Q: What does DFT (PBEsol) give for Ti₂Ir₃Ga (P4/mmm)?
A: The electronic density of states near the Fermi level (within about 0.2 eV) is 1.040 states/eV per atom.

Task: estimate the DFT (LDA) result for PdAu₂InSb (P3m1) (with the lattice vectors of PdNi₂InSb).
Answer: electronic density of states near the Fermi level (within about 0.2 eV) 0.245 states/eV per atom

Q: What does optB88-vdW give for Ga2Al3PBi4 (R3m)?
A: The electronic density of states near the Fermi level (within about 0.2 eV) is 0.058 states/eV per atom.

Q: What does BEEF-vdW give for Pb4CoCuAg2N2 (I4/mmm)?
A: The electronic density of states near the Fermi level (within about 0.2 eV) is 0.528 states/eV per atom.

Task: estimate the hybrid DFT (HSE06) result for AgO (P42/mmc).
Answer: electronic density of states near the Fermi level (within about 0.2 eV) 0.294 states/eV per atom and average v_F 4.835 10⁵ m/s

Q: What does MVS give for BaCrF₆ (R3̄m) (+1% biaxial strain in (0001), no Poisson relaxation)?
A: The electronic density of states near the Fermi level (within about 0.2 eV) is 0.854 states/eV per atom, the spin polarization near E_F is 100 % and the max. atomic spin moment m_s is 2.059 μ_B.

Task: estimate the optB86b-vdW result for Hf₂MoIn (P4/mmm).
Answer: electronic density of states near the Fermi level (within about 0.2 eV) 0.571 states/eV per atom and average v_F 4.216 10⁵ m/s

Task: estimate the hybrid DFT (HSE06) result for Ti₃NiPd₂Ge₃ (Amm2) (+1.5% [100] uniaxial strain).
Answer: electronic density of states near the Fermi level (within about 0.2 eV) 0.299 states/eV per atom, strain energy per atom 1.401 meV atom⁻¹ and uniaxial stress (+ tensile, − compressive) 2.039 GPa